{"compound": "Y5AgIn4", "space_group": "P4/mmm", "method": "DFT-PBEsol", "formation energy per atom [eV atom⁻¹]": -0.53}